First-principles data

Sr,Ta co-doped antipolar orthorhombic Pbca HfO2 with 3.12% Sr and 6.25% Ta on the cation sites, stress-free, one quasi-random Hf29Ta2SrO64 cell by r²SCAN+rVV10 → mean Bader charge of Ta 3.04 e, mean Bader charge of Hf 2.73 e, mean Bader charge of Sr 1.59 e, mean Bader charge of O -1.36 e